{"formula": "8-formula-unit perovskite CaTiO3 cell containing 2 Na in place of Ca and 1 vacant O site", "case": "stress-free P1 cell, most stable ordering found, pseudocubic frame with a ≤ b ≤ c, single-domain state at 0 K, strain held fixed", "xc": "r2SCAN+rVV10 with PBEsol's Born charges and ε∞", "remark": "this method missed its lab check; the perovskite cell's tilts and polarity may come from its cation order; seems to include a switch that may be irreversible; the cell is polar, so this may be a frozen ferroelectric's response; its force constants are noisier than usual; r2SCAN+rVV10 overestimates undoped CaTiO3's permittivity", "field-induced polarization at 1 MV/cm along c (softer field polarity) [μC/cm2]": 17.21, "dielectric energy storage density at 1 MV/cm along the more polarizable of the +c and −c directions [J/cm³]": 3.99}